Calculated properties

LDA predicts that Al2Ni2Se5 (P-3m1, trigonal) (remark: not the ground state; doubtful) has a N(E) within ~0.2 eV of EF of 0.396 states/eV per atom. vdW-DF2 predicts that the (101) surface of rutile MoO2 (P42/mnm) (5.2 Å film) has a N(E) within ~0.2 eV of EF of 0.420 states/eV per atom and a largest atomic spin magnetic moment of 0.000 μB. r²SCAN gives tetragonal Cr2B a N(E) within ~0.2 eV of EF of 0.746 states/eV per atom. PBEsol+SOC gives Ni3CoRu2 (P3m1, trigonal) a N(E) within ~0.2 eV of EF of 1.540 states/eV per atom, a largest atomic spin magnetic moment of 1.454 μB and a magnitude of the largest atomic orbital magnetic moment of 0.072 μB. v2-sregTM predicts that a (101) film of CaCu4Zn4 (about 11 Å thick (on the ordered crystal's own axes)) has a N(E) within ~0.2 eV of EF of 0.427 states/eV per atom. TASK predicts that the (110) face of YMg2Sr (P4/mmm, tetragonal) (t_film = 5.6 Å) has a N(E) within ~0.2 eV of EF of 0.808 states/eV per atom. HSE06 gives the (100) face of AgKF5 (C2/m, monoclinic) (t_film = 12.7 Å) a N(E) within ~0.2 eV of EF of 0.059 states/eV per atom. HSE06 predicts that a thin film exposing the (001) face of Ni3La3Ge2 (thickness t ≈ 8 Å (ordered-cell indices), Y substitution at the outermost La sites) has a N(E) within ~0.2 eV of EF of 0.817 states/eV per atom.